Simulation summary

When Ir_5 cluster on monolayer MoS2 (prior to any reaction with the substrate) is calculated with rev-vdW-DF2 (remark: the same calculation in r2SCAN+rVV10 missed its lab check; the program warned about an electronic state; the flat form isn't level), the energy of the heaped or upright form less the flat-lying form is -1.35 eV.

We ran DFT (PBEsol) on Au cluster with 3 atoms on Mo(110) (prior to any reaction with the substrate) (remark: the same calculation in r2SCAN+rVV10 missed its lab check) and found that its energy of the heaped or upright form less the flat-lying form is 1.34 eV.

We ran r²SCAN+rVV10 on Ir cluster with 2 atoms on Ta(110) (prior to any reaction with the substrate) (remark: this method missed its lab check) and found that its energy of the heaped or upright form less the flat-lying form is 5.19 eV.

When a 4-atom Ir cluster on α-cristobalite SiO2(101) with 2.4 OSiMe3 and 2.4 OH per nm² (unreacted with the surface) is calculated with HSE06+D3(BJ)//r²SCAN+rVV10 (remark: the same calculation in r2SCAN+rVV10 missed its lab check; may include a change of the surface itself; an atom lies within the surface; rests on an intact structure that is metastable against reacting with the surface; the flat form isn't level), the energy of the heaped or upright form less the flat-lying form is 0.02 eV.

We ran DFT (PBEsol) on a 5-atom Mo cluster on TiN(111), with a full layer of O in the places of the next N, and H on one O in three (unreacted with the surface) (remark: the same calculation in r2SCAN+rVV10 missed its lab check; rests on an intact structure that is metastable against reacting with the surface; an idealized termination) and found that its energy of the heaped or upright form less the flat-lying form is -1.41 eV.

When a 5-atom Ag nanocluster on the CH3-capped Si(111) surface, one CH3 per top Si atom (prior to any reaction with the substrate) is calculated with r²SCAN+rVV10 (remark: this method missed its lab check; the program warned about an electronic state), the energy of the heaped or upright form less the flat-lying form is 0.13 eV.

When Cu_4 cluster on monolayer WSe2 (prior to any reaction with the substrate) is calculated with HSE06+D3(BJ)//r²SCAN+rVV10 (remark: the same calculation in r2SCAN+rVV10 missed its lab check), the energy of the heaped or upright form less the flat-lying form is 0.02 eV.

When an adsorbed zinc cluster of 4 atoms on clean AlN(10-10) (prior to any reaction with the substrate) is calculated with r²SCAN+rVV10 (remark: this method missed its lab check), the energy of the heaped or upright form less the flat-lying form is 0.45 eV.

We ran r²SCAN+rVV10 on a 6-atom W cluster on Cu(100) (unreacted with the surface) (remark: this method missed its lab check; rests on an intact structure that is metastable against reacting with the surface) and found that its energy of the heaped or upright form less the flat-lying form is 0.29 eV.

We ran r²SCAN+rVV10 on a 5-atom Co cluster on bare cubic TaN(100), distorted (unreacted with the surface) (remark: this method missed its lab check; the slab's magnetism may be an artefact; a soft, vacancy-free slab, unlike the real crystal; the flat form isn't level) and found that its energy of the heaped or upright form less the flat-lying form is -0.59 eV.

We ran rev-vdW-DF2 on the Rh_n cluster (n = 4) on a clean wurtzite ZnO(10-10) slab (prior to any reaction with the substrate) (remark: the same calculation in r2SCAN+rVV10 missed its lab check; its magnetic state differs between methods; the flat form isn't level) and found that its energy of the heaped or upright form less the flat-lying form is -0.16 eV.

When Cu_5 cluster on the clean α-Al2O3(0001) surface (prior to any reaction with the substrate) is calculated with rev-vdW-DF2 (remark: the same calculation in r2SCAN+rVV10 missed its lab check; the flat form isn't level), the energy of the heaped or upright form less the flat-lying form is 0.31 eV.

When a 4-atom Ni nanocluster on a single-layer 1T-HfS2 nanosheet (prior to any reaction with the substrate) is calculated with rev-vdW-DF2 (remark: the same calculation in r2SCAN+rVV10 missed its lab check), the energy of the heaped or upright form less the flat-lying form is 2.23 eV.

We ran DFT (PBEsol) on a 4-atom Ru cluster on bare monoclinic HfO2(-111) (unreacted with the surface) (remark: the same calculation in r2SCAN+rVV10 missed its lab check) and found that its energy of the heaped or upright form less the flat-lying form is -0.03 eV.

We ran r²SCAN+rVV10 on a 5-atom Ti cluster on bare β-Mo2N(001) (unreacted with the surface) (remark: this method missed its lab check; rests on an intact structure that is metastable against reacting with the surface; the slab's magnetism may be an artefact) and found that its energy of the heaped or upright form less the flat-lying form is 0.68 eV.

When an adsorbed silver cluster of 4 atoms on clean GaN(10-10) (prior to any reaction with the substrate) is calculated with rev-vdW-DF2 (remark: the same calculation in r2SCAN+rVV10 missed its lab check), the energy of the heaped or upright form less the flat-lying form is 0.31 eV.

We ran DFT (PBEsol) on graphene with an adsorbed Au_5 cluster (prior to any reaction with the substrate) (remark: the same calculation in r2SCAN+rVV10 missed its lab check; a larger cell may hold a lower, longer shape; the program warned about an electronic state) and found that its energy of the heaped or upright form less the flat-lying form is -0.53 eV.

When Cu cluster with 5 atoms on Pt(111) (prior to any reaction with the substrate) is calculated with RPBE (remark: the same calculation in r2SCAN+rVV10 missed its lab check), the energy of the heaped or upright form less the flat-lying form is 0.61 eV.

When a 6-atom Au cluster on Ru(0001), with a full layer of H in fcc hollows (unreacted with the surface) is calculated with DFT (PBEsol) (remark: the same calculation in r2SCAN+rVV10 missed its lab check; a larger cell may hold a lower, longer shape; rests on an intact structure that is metastable against reacting with the surface), the energy of the heaped or upright form less the flat-lying form is 0.06 eV.

When Ir_3 cluster on monolayer MoSe2 (prior to any reaction with the substrate) is calculated with DFT (PBEsol) (remark: the same calculation in r2SCAN+rVV10 missed its lab check; the flat form isn't level), the energy of the heaped or upright form less the flat-lying form is -0.71 eV.

When an adsorbed titanium cluster of 4 atoms on clean ZrN(100) (prior to any reaction with the substrate) is calculated with r²SCAN+rVV10 (remark: this method missed its lab check; its magnetic state differs between methods), the energy of the heaped or upright form less the flat-lying form is 2.58 eV.

We ran rev-vdW-DF2 on a cluster of 4 Au atoms on the clean β-Si3N4(0001) surface (prior to any reaction with the substrate) (remark: the same calculation in r2SCAN+rVV10 missed its lab check; the surface is metastable, as it has a lower form; the flat form isn't level) and found that its energy of the heaped or upright form less the flat-lying form is 0.01 eV.

We ran DFT (PBEsol) on an adsorbed rhodium cluster of 4 atoms on clean TaC(100) (prior to any reaction with the substrate) (remark: the same calculation in r2SCAN+rVV10 missed its lab check) and found that its energy of the heaped or upright form less the flat-lying form is 0.88 eV.

We ran rev-vdW-DF2 on an adsorbed copper cluster of 5 atoms on clean GaAs(110) (prior to any reaction with the substrate) (remark: the same calculation in r2SCAN+rVV10 missed its lab check; may include a change of the surface itself; an atom lies within the surface; the flat form isn't level) and found that its energy of the heaped or upright form less the flat-lying form is -0.33 eV.